First-principles data

Calculations on a C atom (in a molecule with no bond to the surface; bonded to 3 H and O; C-O 1.39 Å; one of 3 alike) of intact adsorbed Hf(OMe)4 on (101) face of alpha-cristobalite SiO2 with 2.4 O-bound trimethylsilyl groups and 2.4 OH groups per square nanometre (adsorption density 0.61 nm⁻²) with HSE06 ΔSCF on r2SCAN+rVV10 geometries (remark: not checked against measurements; one of several forms of this termination) yield a core-level C 1s binding-energy shift (relative to C bonded to 3 H and O in gaseous Hf(OMe)4) of -0.44 eV.
With HSE06 ΔSCF on r2SCAN+rVV10 geometries, we obtain for a C atom (in CH3Cl2Si; bonded to 3 H and Si) of reacted SiMeCl3 (split into CH3Cl2Si (on O) and Cl (on Hf)) on amorphous HfO2 with 6.7 OH per nm² (coverage 0.84 per nm²) (remark: not checked against measurements; one small patch, and a learned potential made the glass; other products may be lower) a core-level C 1s binding-energy shift (relative to C bonded to 3 H and Si in gaseous SiMeCl3) of -1.84 eV.